Computed values

According to DFT (r2SCAN), Ti2VGa in F-43m has a mean atomic volume of 15.9 Å^3/atom.